First-principles data

Task: estimate the HISS result for the H–C complex (Hᵢ–C_O) in beta-Ga₂O₃ (C2/m, monoclinic) (O site surrounded by 3 Ga atoms averaging 1.91 Å away, m_tot(q = 0) = 1 μB, m_tot(q = -1) = 0 μB) (remark: one charge is never the lowest (negative U); the host also self-traps holes; such barriers missed their lab check, and real ones can be far lower).
Answer: non-radiative hole-capture barrier by Marcus theory, starting from charge state -1 0.68 eV

Q: What does HISS give for S on N's site next to a vacancy of Al in wurtzite AlN (P63mc) (net spin 2 μB at charge 0 and 1 μB at charge -1, in a metastable form at charge -1) (remark: such barriers missed their lab check, and real ones can be far lower)?
A: The non-radiative hole-capture barrier by Marcus theory, starting from charge state -1 is 0.81 eV.

Q: What does HISS give for In on Hf's site next to Lu on Hf's site in monoclinic HfO2 (P21/c) (net spin 1 μB at charge -1 and 0 μB at charge -2, in a metastable form at charge -2) (remark: one charge is never the lowest (negative U); the pair isn't bound at some charges; such barriers missed their lab check, and real ones can be far lower)?
A: The Marcus activation energy for electron capture by the defect in charge state -1 is 2.42 eV.

Q: What does HSE06 give for Ag incorporated on the Zr sublattice (AgZr) in monoclinic ZrO₂ (P2₁/c, monoclinic) (N↑ − N↓ equivalent to 1 μB at q = -2 and 0 μB at q = -3) (remark: the host also self-traps holes; such barriers missed their lab check, and real ones can be far lower)?
A: The non-radiative hole-capture barrier by Marcus theory, starting from charge state -3 is 0.53 eV.